ZrInAgF8 (C2/c) by HSE06 => energy of formation -2.94 eV per atom
MoCdTeO6 (P-42_1m) by r2SCAN => energy of formation -1.64 eV per atom
BaHfB2O6 (R-3c) by r2SCAN => energy of formation -3.22 eV per atom
tetragonal zircon VBiO4 by r²SCANh => energy of formation -2.10 eV per atom
Ga7InO11F2 (C2/m) by r2SCAN => energy of formation -2.11 eV per atom
SnHgCu2SeS3 (Cm) by r²SCAN+rVV10 => energy of formation -0.37 eV per atom
Ca3Pd15Bi2 (P-6m2) by r2SCAN => energy of formation -0.42 eV per atom
CsSeH (Pnna) by HSE06 => energy of formation -0.79 eV per atom [measured: CsSeH (Pm-3m): formation enthalpy -36.7 kcal/mol (298 K)]